Simulation summary

| crystal | case | method | remark | result |
|---|---|---|---|---|
| free-standing ZrO2 slab (parent phase: tetragonal P42/nmc, orientation: (110), cation layers: 4) | indices defined for lattice constants 3.6, 3.6, 5.2 Å, nothing adsorbed, not allowed to lower its symmetry | r2SCAN on r2SCAN+rVV10 geometries | not checked against measurements; keeps its phase only while its symmetry is held | specific surface energy (mean of both faces) 2.10 J m⁻²; relative energy ΔE referenced to monoclinic P21/c bulk 945.9 meV per cation; absolute electrostatic potential energy difference between the vacuum regions on either side of the slab 0.00 eV |
| free-standing HfO2 slab (parent phase: tetragonal P42/nmc, orientation: (112), cation layers: 8) | top and bottom surfaces each with 1 additional O bonded as peroxide per 36 Å² in-plane cell, indices in the 3.6 × 3.6 × 5.2 Å basis | r2SCAN on r2SCAN+rVV10 geometries | not checked against measurements | specific surface energy (mean of both faces, relative to the crystal and free O2 at 0 K) 1.55 J m⁻²; E_form from bulk monoclinic P21/c and free molecular O2 at 0 K 587.4 meV per cation; bulk energy difference ΔE, parent phase minus monoclinic (P21/c) phase 147.5 meV per cation; energy of the peroxide-bearing film minus that of the bare film and the O2 consumed, per added O -0.644 eV; absolute electrostatic potential energy difference between the vacuum regions on either side of the slab 1.07 eV |
| isolated slab with 6 metal-atom layers built from bulk P21/c Hf0.5Zr0.5O2 in the (010) orientation | alternating planes of hafnium and zirconium, subjected to a biaxial strain of +1.5%, pristine surfaces | r2SCAN on r2SCAN+rVV10 geometries | not checked against measurements | specific surface energy (mean of both faces, relative to the equally strained crystal) 1.54 J m⁻²; energy relative to the unstrained bulk monoclinic (P21/c) phase 442.4 meV per cation; E_bulk(parent crystal, same strain) − E_bulk(monoclinic P21/c, unstrained) 4.4 meV per cation; absolute electrostatic potential energy difference between the vacuum regions on either side of the slab 0.01 eV |